Computed values

With HSE06-D3(BJ)//r2SCAN+rVV10, we obtain for the reaction MoO2(acac)* + H2 → MoHO2* + Hacac on amorphous Ta2O5 with 4.7 OH per nm², carrying the product of O-H* + MoO2(acac)2 → O-MoO2(acac)* + Hacac (1.27 nm² cell) (remark: not checked against measurements; one patch of a glass that a learned potential made; the precursor's own reaction is doubtful; the reference surface relaxed to a lower form; the slab has a lower form) an activation barrier (from the adsorbed state) of 1.37 eV, a transition-state energy (relative to the separated reactants) of 1.22 eV, a reaction energy (from the separated reactants to the adsorbed products) of -0.05 eV, a reaction energy (from the separated reactants to the separated products) of 1.64 eV and a desorption energy of the gaseous product of 1.69 eV. With transition-state theory on r2SCAN+rVV10, we obtain for the reaction Hf(MeCp)2Me2 → C14H19Hf* + H* (by C-H scission; Hf(MeCp)2Me2 = dimethylbis(methylcyclopentadienyl)hafnium) at a full inhibitor layer of butanethiol (bound by BuSH → C4H9S* + ½ H2; 6.1 per nm²) on bare tungsten(110) (cell footprint 1.48 nm², gas pressure set to 10 Pa) (remark: not checked against measurements; from a constrained structure, not a true saddle; the inhibitors move aside, over an unknown barrier; with estimated vibrations) a log10 of the prefactor of the reaction from the adsorbed state in s⁻¹ (250 °C) of 11.3 and a log10 of the rate constant of the reaction from the adsorbed state in s⁻¹ (250 °C) of -51.8. Calculations on H2O adsorbed on a full inhibitor layer of trimethoxy(phenyl)silane (bound by SiPh(OMe)3 + H* → SiC8H11O2* + CH4O; 2.5 per nm²) on amorphous HfO2 surface with an OH density of 6.7 nm⁻² (cell footprint 1.19 nm², gas pressure set to 10 Pa) with transition-state theory on ωB97M-V//r2SCAN+rVV10 (remark: r2SCAN+rVV10 missed its lab check on layers' densities and losses; one patch of a glass that a learned potential made) yield a log10 of the equilibrium fractional coverage by the intact molecule, ignoring reactions (250 °C) of -5.0. Calculations on the reaction N-H* + HfCl4 → N-HfCl3* + HCl at a full inhibitor layer of butanethiol (bound by BuSH + NH2* → C4H9S* + NH3; 3.4 per nm²), less one molecule per cell, on Si(100)-(2×1) with one Si–NH2 and one Si–H per dimer and all Si–NH2 sites along the same edge of the row (slab cell with a surface area of 1.18 nm²) with rev-vdW-DF2//r2SCAN+rVV10 (remark: not checked against measurements; from a constrained structure, not a true saddle) yield a transition-state energy (relative to the separated reactants) of 0.20 eV, an activation barrier (from the adsorbed state) of 1.53 eV and a shift of the transition-state energy by the inhibitor (inhibited less uninhibited surface, each at its best site) of 0.47 eV. Calculations on MoO2Cl2 adsorbed on a full inhibitor layer of butanethiol (bound by BuSH → C4H9S* + ½ H2; 5.7 per nm²) on bare iridium(111) (slab cell with a surface area of 1.59 nm²) with rev-vdW-DF2//r2SCAN+rVV10 (remark: not checked against measurements) yield a molecular adsorption energy (negative if bound) of -0.51 eV. With transition-state theory on rev-vdW-DF2//r2SCAN+rVV10, we obtain for the reaction Ta(NMe2)5 → Ta(NMe2)4* + NMe2* (Ta(NMe2)5 = pentakis(dimethylamido)tantalum) at a full inhibitor layer of aniline (bound by aniline → C6H6N* + ½ H2; 5.4 per nm²) on bare Cu(111) (1.48 nm² cell, gas at 10 Pa) (remark: not checked against measurements; a higher saddle may lie on the way; a surface atom is drawn up, over an unknown barrier; an unconfirmed saddle; with estimated vibrations) a Arrhenius activation energy of the reaction from the adsorbed state (250 °C) of 2.50 eV, a log10 of the rate constant of the reaction from the adsorbed state in s⁻¹ (250 °C) of -10.0 and a log10 of the forward rate per site in s⁻¹, ignoring the reverse reaction (250 °C) of -21.3. Calculations on MoO2Cl2 adsorbed on a full inhibitor layer of (dimethylamino)trimethylsilane (bound by SiMe3(NMe2) → SiC3H9* + C2H6N*; 1.1 per nm²) on Ru(0001), with a quarter layer of O in hcp hollows (2×2) (1.76 nm² cell, gas at 10 Pa) with transition-state theory on optB88-vdW//r2SCAN+rVV10 (remark: not checked against measurements; the inhibitors move aside, over an unknown barrier; with estimated vibrations) yield a log10 of the equilibrium fractional coverage by the intact molecule, ignoring reactions (400 °C) of -3.9. Calculations on the reaction Ru(EtCp)2 → C14H17Ru* + H* (by C-H scission; Ru(EtCp)2 = bis(ethylcyclopentadienyl)ruthenium) at a full inhibitor layer of ethanol (bound by EtOH + OH* → C2H5O* + H2O; 3.4 per nm²), less one molecule per cell, on amorphous MoO3 surface bearing 4.1 OH groups per square nanometer, a model of the native oxide on Mo metal (slab cell with a surface area of 1.46 nm²) with rev-vdW-DF2//r2SCAN+rVV10 (remark: not checked against measurements; from a constrained structure, not a true saddle; its electronic state is in doubt; one patch of a glass that a learned potential made; the adsorbed precursor is ionized, so this holds only at about one per cell) yield an activation barrier (from the adsorbed state) of 1.24 eV. Calculations on the reaction HfCl4 → HfCl3* + Cl* at a full inhibitor layer of butylphosphonic acid (bound by BuPO3H2 → PC4H10O3* + H*; 2.8 per nm²) on OH-terminated wz-CoO(0001), 5.7 bridge-bonded OH per nm², a model for cobalt's native oxide (slab cell with a surface area of 1.40 nm²) with HSE06-D3(BJ)//r2SCAN+rVV10 (remark: not checked against measurements; other bonds change too) yield a reaction energy (from the separated reactants to the adsorbed products) of -1.81 eV. Calculations on the reaction [C6H5O]* + MoCl5 → Cl* + [C6H5O]MoCl4 at a full inhibitor layer of phenol (bound by phenol → C6H5O* + ½ H2; 5.6 per nm²) on clean (100)-oriented TiN surface (cell footprint 1.78 nm², gas pressure set to 10 Pa) with transition-state theory on rev-vdW-DF2//r2SCAN+rVV10 (remark: not checked against measurements; from a constrained structure, not a true saddle; its electronic state is in doubt; the adsorbed precursor is ionized, so this holds only at about one per cell; the final products' energy is unknown; with estimated vibrations) yield a log10 of the net rate per site in s⁻¹, ignoring competing reactions (250 °C) of -54.2, a log10 of the net rate per site in s⁻¹, ignoring competing reactions (400 °C) of -42.6 and a log10 of the net rate per site in s⁻¹, ignoring competing reactions (550 °C) of -35.3. Calculations on the reaction Ru(tmm)(CO)3 → Ru(tmm)(CO)2* + CO (Ru(tmm)(CO)3 = tricarbonyl(trimethylenemethane)ruthenium) at a full inhibitor layer of pyridine (bound by pyridine → pyridine*; 1.9 per nm²), less one molecule per cell, on amorphous RuO2 film on Ru(0001) bearing 3.8 OH/nm² (model of the native oxide on Ru) (slab cell with a surface area of 1.57 nm²) with rev-vdW-DF2//r2SCAN+rVV10 (remark: not checked against measurements; its electronic state is in doubt; one patch of a glass that a learned potential made) yield a reaction energy (from the separated reactants to the separated products) of 0.62 eV. With transition-state theory on rev-vdW-DF2//r2SCAN+rVV10 (no better than guessing on published processes), we obtain for the initial uptake of tetrakis(dimethylamido)hafnium with no inhibitor on W(110) (bare) vs. GaN(0001) (top Ga atoms: 75% OH, 25% H2O) (10 Pa precursor partial pressure) (remark: this method missed its lab check on sticking probabilities; first steps on ideal surfaces, not a film's selectivity; the slab has a lower form; this approach missed its lab check on selectivity; uptake on GaN may be too low; uptake on W(110) may be too high) a log10 of the uptake rate on W(110) over that on GaN (150 °C) of 4.6, a log10 of the uptake rate on W(110) over that on GaN (250 °C) of 5.6 and a log10 of the uptake rate on W(110) over that on GaN (350 °C) of 6.3. Calculations on the reaction Ru(tmm)(CO)3 → C7H5O3Ru* + H* (by C-H scission; Ru(tmm)(CO)3 = tricarbonyl(trimethylenemethane)ruthenium) at a full inhibitor layer of aniline (bound by aniline → C6H6N* + ½ H2; 3.0 per nm²) on bare Rh(111) (0.99 nm² cell, gas at 10 Pa) with transition-state theory on optB88-vdW//r2SCAN+rVV10 (remark: not checked against measurements; its electronic state is in doubt; r2SCAN+rVV10's magnetism here may be an artefact; with estimated vibrations) yield a Arrhenius activation energy of the reaction from the adsorbed state (250 °C) of 1.92 eV, a log10 of the rate constant of the reaction from the adsorbed state in s⁻¹ (250 °C) of -7.2, a log10 of the reverse rate constant in s⁻¹ (250 °C) of 9.3 and a log10 of the reaction probability per collision (250 °C) of -17.0. With r2SCAN+rVV10, we obtain for H2O adsorbed on a full inhibitor layer of acetylacetone (enol) (bound by Hacac → C5H7O2* + ½ H2; 2.7 per nm²) on bare cobalt(0001) (slab cell with a surface area of 1.47 nm²) a change in the cell's dipole moment on adsorption (positive if its positive end points outward) of -0.11 e Å, a change in work function on adsorption of 0.13 eV, a zero-point correction to the adsorption energy of 0.06 eV and a harmonic entropy of adsorption (250 °C, 1 bar) of -111 J/(mol K). With ωB97M-V//r2SCAN+rVV10, we obtain for the reaction HfCl4 → HfCl4 (which only trades Cl with the surface, and is left with no bond to it) on (0001) surface of β-Si3N4 bearing 6.0 chlorine atoms and 6.0 NH groups per square nanometer (slab cell with a surface area of 1.50 nm²) (remark: not checked against measurements; a product has no bond to the surface, and might desorb) a reaction energy (from the separated reactants to the adsorbed products) of -0.37 eV. With r2SCAN+rVV10, we obtain for the reaction MoO2Cl2 → MoOCl2* + O* at a full inhibitor layer of butanethiol (bound by BuSH → C4H9S* + ½ H2; 6.5 per nm²), less one molecule per cell, on clean (110)-oriented NiAl surface (slab cell with a surface area of 0.92 nm²) (remark: not checked against measurements; the inhibitors move aside, over an unknown barrier; the reference layer relaxed to a lower form) a reaction energy (from the separated reactants to the adsorbed products) of -2.74 eV. With transition-state theory on rev-vdW-DF2//r2SCAN+rVV10, we obtain for the reaction Ru(EtCp)2 → C14H17Ru* + H* (by C-H scission; Ru(EtCp)2 = bis(ethylcyclopentadienyl)ruthenium) at a full inhibitor layer of butanethiol (bound by BuSH → C4H9S* + H*; 2.5 per nm²), less one molecule per cell, on bare TiC(100) (1.21 nm² cell, gas at 10 Pa) (remark: not checked against measurements; an unconfirmed saddle; the product can fall back, so it assumes a further step that takes 1 s; with estimated vibrations) a log10 of the net rate per site in s⁻¹, ignoring competing reactions (150 °C) of -14.9, a log10 of the net rate per site in s⁻¹, ignoring competing reactions (250 °C) of -14.7 and a log10 of the net rate per site in s⁻¹, ignoring competing reactions (350 °C) of -14.6. Calculations on the reaction O-H* + Ni(dmap)2 → O-Ni(dmap)* + Hdmap (Ni(dmap)2 = bis(1-dimethylamino-2-propoxo)nickel) at a full inhibitor layer of (dimethylamino)trimethylsilane (bound by SiMe3(NMe2) + H* → SiC3H9* + C2H7N; 0.7 per nm²) on methylated amorphous SiO2 with 2.8 × 10¹⁴ Si-CH3/cm² and 1.4 × 10¹⁴ OH/cm² (SiOCH model) (slab cell with a surface area of 1.45 nm²) with optB88-vdW//r2SCAN+rVV10 (remark: not checked against measurements; one patch of a glass that a learned potential made; the slab may have a lower form) yield a reaction energy (from the separated reactants to the adsorbed products) of -0.39 eV and a reaction energy (from the separated reactants to the separated products) of 0.91 eV. Calculations on the reaction C4H10O3P* → C4H10O2P* + O* at a full inhibitor layer of butylphosphonic acid (bound by BuPO3H2 → PC4H10O3* + ½ H2; 5.9 per nm²) on bare molybdenum(110) (slab cell with a surface area of 1.54 nm²) with transition-state theory on rev-vdW-DF2//r2SCAN+rVV10 (remark: r2SCAN+rVV10 missed its lab check on layers' densities and losses; a structure isn't fully relaxed; faster ways of decomposing weren't searched; other bonds change too; the product can fall back, so it assumes a further step that takes 1 s; the products may lie far above their lowest places; with estimated vibrations) yield a log10 of the net rate per site in s⁻¹, ignoring competing reactions (250 °C) of -0.5, a log10 of the net rate per site in s⁻¹, ignoring competing reactions (350 °C) of 0.1 and a log10 of the net rate per site in s⁻¹, ignoring competing reactions (450 °C) of 0.1. With transition-state theory on rev-vdW-DF2//r2SCAN+rVV10, we obtain for the reaction O-[C3H9Si]* + InCp → O-In* + [C3H9Si]C5H5 (InCp = (cyclopentadienyl)indium) at a full inhibitor layer of (dimethylamino)trimethylsilane (bound by SiMe3(NMe2) + H* → SiC3H9* + C2H7N; 2.7 per nm²), less one molecule per cell, on amorphous Al2O3 surface with an OH density of 7.2 nm⁻² (cell footprint 1.11 nm², gas pressure set to 10 Pa) (remark: not checked against measurements; one patch of a glass that a learned potential made; the slab has a lower form; with estimated vibrations) a log10 of the net rate per site in s⁻¹, ignoring competing reactions (150 °C) of -18.9, a log10 of the net rate per site in s⁻¹, ignoring competing reactions (250 °C) of -15.2 and a log10 of the net rate per site in s⁻¹, ignoring competing reactions (350 °C) of -12.7. With transition-state theory on ωB97M-V//r2SCAN+rVV10, we obtain for the reaction O-H* + Zr(NMe2)4 → O-Zr(NMe2)3* + HNMe2 (Zr(NMe2)4 = tetrakis(dimethylamido)zirconium) at a full inhibitor layer of acetylacetone (enol) (bound by Hacac + OH* → C5H7O2* + H2O; 3.0 per nm²) on hydroxylated (-111) surface of monoclinic ZrO2, with 4.5 bridging OH groups per nm² (cell footprint 1.33 nm², gas pressure set to 10 Pa) (remark: not checked against measurements; the inhibitors move aside, over an unknown barrier; with estimated vibrations) a log10 of the net rate per site in s⁻¹, ignoring competing reactions (150 °C) of -31.5, a log10 of the net rate per site in s⁻¹, ignoring competing reactions (250 °C) of -27.1 and a log10 of the net rate per site in s⁻¹, ignoring competing reactions (350 °C) of -24.0. With RPBE//r2SCAN+rVV10, we obtain for MoO2Cl2 adsorbed on bare β-Mo2N(001) (slab cell with a surface area of 1.44 nm²) (remark: not checked against measurements; its electronic state is in doubt; r2SCAN+rVV10's magnetism here may be an artefact; the slab has a lower form) a molecular adsorption energy (negative if bound) of -3.26 eV.